First-principles data

Formula & Symmetry & Theory & Remark & ΔH$_{mix}$ relative to Al$_{5}$As$_{3}$Se$_{3}$ (Pmm2) and Sc$_{5}$As$_{3}$Se$_{3}$ (Pmm2) [meV atom⁻¹] \\
\hline
Sc$_{3}$Al$_{2}$As$_{3}$Se$_{3}$ & Pmm2 & hybrid DFT (HSE06) & doubtful: it includes the strain energy of another functional's geometry & 10.36 \\